Computed values

Calculations on the recoil ejection of W from the surface of initially clean W(110) surface with Cl at a coverage of 4.7 × 10¹⁴ cm⁻² (outward normal kick of 13.31 eV, W site with 10 W-W and 2 W-Cl bonds to the surface, 1.83 Å down from the uppermost atom, 0.85 nm² surface cell at 0 K, one trajectory) with r2SCAN molecular dynamics yield a potential energy change at 15.08 fs of 1.67 eV, a potential energy change at 31.74 fs of 3.75 eV, a potential energy change at 47.96 fs of 4.65 eV, a potential energy change at 70.16 fs of 7.09 eV, a potential energy change at 95.94 fs of 9.21 eV and a potential energy change at 122.73 fs of 9.93 eV. With TASK on r2SCAN geometries, we obtain for rutile GeO$_{2}$:Nb (P42/mnm) with Nb_Ge on 6.25% of Ge sites, 2.2×10²¹ cm⁻³ (periodic charge-neutral doping, pristine r2SCAN lattice constants, SOC not included) (remark: not checked against measurements) a VBM energy of the doped crystal relative to the pristine VBM, after alignment at the host cores of -0.041 eV, a band-unfolding weight of the VBM state of 99 %, a fraction of the valence band edge state on niobium of 0.1 %, a difference in valence band edge energy between spin channels (minority minus majority) of -0.008 eV, a host-core-aligned shift of the conduction band minimum (CBM) with doping of 0.292 eV and a Bloch spectral weight of the CB edge of 90 %. Calculations on a near-interface Hf-O bond (regular, non-defective) in the HfO$_{2}$/GaAs(110) stack (1.8 Å into the amorphous HfO2 from interface 1, the upper (110) face of GaAs against HfO2, total charge 0, reaction: Hf-O + H2 → Hf-H + H-O) with DFT-r2SCAN (remark: one path at one site in one model; the reactants have a lower arrangement; the products have a lower arrangement; not checked against measurements) yield a reaction energy, ΔE of 0.75 eV. Calculations on H loss from adsorbed AlH(CH$_{3}$)$_{2}$ to give Al(CH$_{3}$)$_{2}$* and H* on the Al/Sc termination of Al$_{3}$Sc(111) after preadsorption of 8.6 Cl atoms nm⁻² (slab cell with a surface area of 1.16 nm²) with harmonic transition-state theory on r2SCAN+rVV10//rev-vdW-DF2 (remark: the same calculation in rev-vdW-DF2 missed its lab check on clean surfaces' barriers; the layer rearranges into a higher form than its reference, and a lower one may exist; the saddle has no imaginary mode on a rigid slab) yield a lg(k$_{rev}$/s⁻¹) at 300 °C, site-normalised, unit coverages of 9.4. Calculations on Al on Mg's site next to Ti on Mg's site in MgO (Fm-3m) (charge +1, spin 1, about C2v symmetry, nucleus: O with 5 Mg at 2.08 to 2.12 Å and 1 Ti at 2.14 Å, 2.14 Å from the atom with the most spin, mean of 2 alike) with r2SCAN on HSE06 geometries yield a Voronoi spin population of the atom of 0.036 electrons. Calculations on CH$_{3}$C(CH$_{2}$)N on Si-precovered (16.1 nm⁻²), Si-terminated CoSi$_{2}$(111) (slab cell with a surface area of 1.12 nm²) with rev-vdW-DF2 yield a net Bader charge of the adsorbate of -1.36 e, a work-function difference between the surface with and without the adsorbate of -0.68 eV and a largest harmonic frequency of the adsorbed species of 3056 cm-1. Calculations on the second transition state in the aqueous oxidation of the Si-H bond of Si(OSiH3)2(SiH3)-H (a cluster model of silicon's native oxide) by peracetic acid with HF (3 further explicit waters, etchant at 1 mol/L, its parts already together, multistep oxidation; at this point: H-O forms, Si-H breaks, O-O breaks and 2 H transfers) with B3LYP-D4/C-PCM yield a Si–H distance to the leaving group of 1.585 angstrom and an imaginary-mode frequency ν$_{i}$ (magnitude) of 487 cm-1. Calculations on the V$_{\mathrm{Ga}}$-S$_{\mathrm{O}}$ complex in β-Ga$_{2}$O$_{3}$ (C2/m, #12) (Ga site: 4-fold O coordination, mean distance 1.84 Å, O site: 3-fold Ga coordination, mean distance 1.87 Å, net moment 0 μB (q = +3) and 1 μB (q = +2)) with HISS (remark: it has rearranged away from the named sites; the same atoms are lower as another defect; one charge is never the lowest (negative U); such values missed their lab check) yield a Franck-Condon photoionization energy for electron release from charge +2 of 3.01 eV. Calculations on a slab model of the orthorhombic Pca21 Hf$_{0.5}$Zr$_{0.5}$O$_{2}$ (101) surface (free-standing, 8 cation layers) (polar along c, Hf and Zr alternating plane by plane, strained biaxially to +1.5%, 1 OH⁻ at the positive end and 1 H⁺ at the negative end of the polarization, per 38 Å² cell) with HSE06 on r2SCAN+rVV10 geometries (remark: not checked against measurements; the bare film is only metastable; sensitive to the arrangement of H) yield an ionization potential change ΔI compared with the bare slab (bulk valence band top to vacuum level, both faces averaged) of 0.19 eV. Calculations on Ru$_{\mathrm{i}}$ in ordered Mg$_{0.75}$Cd$_{0.25}$Te (P$\bar{4}$3m, #215) (ordered phase of the alloy) with r2SCAN+rVV10 with HSE06 band edges (remark: a lower state may be missing; such peaks were too low in GaN) yield a PL peak position for radiative hole capture by the 0 charge state of 1.05 eV. Calculations on the band of the scissor of PH2 bonded to Si (one mode per cell) at the reacting site after the step PH3(g) → PH2* + H* (at the two atoms of one dimer (bare Si and bare Si)) on bare Si$_{0.25}$Ge$_{0.75}$(001)-2×1 (2.5 nm² per periodic cell) with rev-vdW-DF2 (remark: not checked against measurements; the product may have lower forms) yield a per-cell infrared absorption intensity for light polarized normal to the surface of 2.2 km/mol. With PBEsol on r2SCAN geometries, we obtain for Os diffusion via vacancies in SiTi (Pnma, #62) (Ti-site substitution plus Ti vacancy, b < c < a cell convention) (remark: the same calculation in r2SCAN missed its lab check) an activation energy of diffusion at a fixed vacancy concentration of 2.80 eV. With DFT-r2SCAN, we obtain for the Si dopant at a twin boundary on the (21$\bar{3}$1) plane of hcp ruthenium (substitutional solute on the Ru site, 1.07 atoms nm⁻²) a minimum Si-Ru internuclear distance of 2.34 angstrom, a Bader partial charge on the Si solute of 0.58 e and a grain boundary expansion relative to the clean boundary, measured along the boundary normal of -0.02 angstrom. With DFT-r2SCAN, we obtain for a Ga atom (bonded to 5 O; to 6 O without the defect; 2.34 Å from the defect) at an O vacancy holding one H (charge -1; as H on metal; the missing O was bonded to 2 In, 1 Ga and 1 Zn; nearest metals In at 1.8 Å, Zn at 1.9 Å, Ga at 2.3 Å, In at 2.6 Å and Zn at 3.0 Å) in amorphous InGaZnO4 (remark: not checked against measurements; a learned potential made the glass; it may ionize in a larger cell; metals trap two of the electrons, and in HSE06 such forms are almost never as stable as charge +1; without the cell's charged background, about 0.2 eV higher per unit of positive charge; with the core hole its sign may differ) an initial-state ΔBE(Ga 1s) vs. the Ga mean in the defect-free film of -0.21 eV and a Ga 1s BE shift (initial state only, same atom, defective minus pristine) of 0.25 eV. Calculations on an O atom (bonded to 3 In and 1 Ga; 3.56 Å from the defect) at interstitial H (charge +1; as a hydroxyl; nearest metals In at 2.5 Å, In at 2.5 Å, In at 2.8 Å, In at 3.0 Å and In at 3.3 Å) in amorphous oxide with a metal composition of In:Ga:Zn = 4:1:1 with DFT-r2SCAN (remark: not checked against measurements; a learned potential made the glass; without the cell's charged background, about 0.2 eV higher per unit of positive charge; with the core hole its sign may differ) yield an initial-state ΔBE(O 1s) vs. the O mean in the defect-free film of -0.13 eV and an O 1s BE shift (initial state only, same atom, defective minus pristine) of 0.21 eV. Calculations on a Si atom (bonded to 1 H at 1.62 Å, 2 Si at 2.33 to 2.34 Å and 2 Ge at 2.37 to 2.58 Å; bonded to the added H; 8.9 Å into the Si0.5Ge0.5 from the interface) at interstitial H (charge -1; 7.9 Å into the Si0.5Ge0.5 from the interface) in a stack of SiO$_{2}$ on the (001) surface of Si$_{0.5}$Ge$_{0.5}$ constrained in plane to the silicon lattice with PBEsol ΔSCF on HSE06 geometries (remark: atoms' shifts narrowly missed their lab check; one small model of the interface; the alloy is an ordered stand-in; the frozen core made Si's shifts 12% too large in test molecules) yield a Si 2p core-level shift (CLS) referenced to the same atom in the defect-free cell of -0.42 eV, a Si 2p binding-energy shift excluding final-state screening, vs. the same atom with no defect of -0.47 eV and a final-state contribution to the Si 2p core-level shift relative to the same atom without the defect of 0.05 eV. With DFT-PBEsol, we obtain for antipolar o-ZrO$_{2}$ (Pbca) with 6.25% Mg cation substitution compensated by 3.12% vacancies on the O sublattice (coherent with the (111) plane of the polar phase at -2% biaxial strain, in its own most stable orientation, one SQS supercell (Zr$_{30}$Mg$_{2}$O$_{62}$)) (remark: not checked against measurements) a shortest pseudocubic lattice parameter of 5.015 angstrom, a median of the three pseudocubic lattice parameters of 5.076 angstrom and a maximum pseudocubic lattice parameter of 5.181 angstrom. Calculations on Ge$_{\mathrm{P}}$ in GaP (charge 0, spin 1/2, about C1 symmetry, nucleus: Ge with 4 Ga at 2.38 to 2.52 Å, part of the defect and with the most spin) with PBEsol on HSE06 geometries (remark: sensitive to the k-mesh; the isotropic part lacks core polarization) yield an a$_{iso}$(⁷³Ge) of 0.47 MHz and an anisotropic ⁷³Ge hyperfine coupling constant b (A∥ = a + 2b) of -9.72 MHz. Calculations on antipolar o-ZrO$_{2}$ (Pbca) with 6.25% Er cation substitution compensated by 1.56% vacancies on the O sublattice (coherent with the (001) plane of the polar phase at +2% biaxial strain, in its own most stable orientation, one SQS supercell (Zr$_{30}$Er$_{2}$O$_{63}$)) with DFT-PBEsol (remark: not checked against measurements; 4f levels left out) yield a calculated energy gap (counting any defect levels) of 3.45 eV. Calculations on a near-interface B–H complex (B on the Si site) in Si$_{4}$O$_{5}$N$_{2}$/Si(001) (depth in Si = 1.1 Å, relative to interface 1) with HISS (remark: one site in one model; one charge is only metastable; the same calculation in HSE06 missed its lab check) yield a defect level (+2/0) above E$_{V}$ of silicon of -0.15 eV. With DD-PBE0 on HSE06 geometries, we obtain for Ga on Si's site next to Sn on Si's site in alpha-quartz SiO2 (P3221) (charge 0, spin 1/2, about C1 symmetry, nucleus: Si with 4 O at 1.60 to 1.62 Å, 3.79 Å from the atom with the most spin) a Voronoi spin population of the atom of 0.000 electrons. With HISS + one-dimensional multiphonon theory with HSE06 coupling, we obtain for Te$_{\mathrm{O}}$ in cubic In$_{2}$O$_{3}$ (total spin moment of 1 μB in the +3 charge state and 0 μB in the +2 charge state, with a metastable structure in the +2 charge state) (remark: it has rearranged away from the named sites; one charge is never the lowest (negative U); from an extrapolated curve; such values missed their lab check badly, and real capture can be far faster) a σ$_{n}$(T = 300 K) for direct multiphonon capture of an electron at a defect of charge +3 of 1.9e-14 cm². With rev-vdW-DF2, we obtain for the band of the symmetric C-H stretch of CH3 bonded to N (mixed with the C-H stretch of CH2 bonded to C and N; one mode per cell) at the reacting site before the step N-Hf(NH2)(NEtMe)2* + NH3 → N-Hf(NH2)2(NEtMe)* + HNEtMe (earlier: Hf(NEtMe)4 binds at N-H and loses NEtMe as HNEtMe, then NH3 replaces the grafted group's NEtMe with NH2, releasing HNEtMe) on β-Si$_{3}$N$_{4}$(0001) surface terminated with 6.0 NH$_{2}$ and 6.0 NH per nm² (1.5 nm² per periodic cell) (remark: not checked against measurements) a per-cell infrared absorption intensity for light polarized normal to the surface of 110 km/mol. Calculations on the Zr$_{\mathrm{Al}}$-Y$_{\mathrm{Al}}$ complex in α-Al$_{2}$O$_{3}$ (R$\bar{3}$c, #167) (charge 0, spin 1/2, about C3 symmetry, nucleus: Al with 6 O at 1.84 to 2.01 Å, 3.52 Å from the atom with the most spin, mean of 3 alike) with DD-PBE0 on HSE06 geometries (remark: the isotropic part lacks core polarization) yield a ²⁷Al Fermi contact coupling A$_{iso}$ of 3.61 MHz and a b(²⁷Al) = (A$_{∥}$ − A$_{iso}$)/2 of 0.56 MHz.